Computed values

| Crystal | Space group | System | Theory | Remark | Result |
|---|---|---|---|---|---|
| Pt1 Ti1 Zr2 | P4/mmm, no. 123 | with the lattice vectors of Zr₂TiNi | r2SCAN meta-GGA | without LO-TO splitting | highest phonon wavenumber at q = 0 (without LO–TO splitting) 273 cm^-1 |
| CsCaAs | P4/nmm | - | BEEF-vdW | - | m_e* 0.22 m0 |
| Ca2Pt5AuAl4 | Cmmm | - | HSE06 hybrid DFT | - | volume per atom 17.9 Å^3/atom |
| Mg2Ta2O7 | Fd-3m | - | SevenNet-l3i5 (machine-learned potential) | - | bulk modulus B 149 GPa |